Compound & Symmetry & Case & Theory & Ionization energy [eV] \\
\hline
double perovskite Ba₂MgO₆U & - & (110) face, outermost layer half a layer of O, subsurface Ba₂MgUO₂, from the bulk band edges & hybrid DFT (HSE06) & 7.01 \\
Al$_2$MnSe$_3$S(001) surface & P1 & terminated by half a plane of Al, with 2 Se beneath, from the bulk band edges & DFT (r2SCAN) & 7.35 \\
orthorhombic CuSrO$_2$(010) surface & - & O-terminated, with Sr beneath, from the bulk band edges & hybrid DFT (HSE06) & 4.16 \\
BaSrMnSe3 & Pnma & (001) surface, ending in Sr over Se, from the bulk band edges & hybrid DFT (HSE06) & 4.89 \\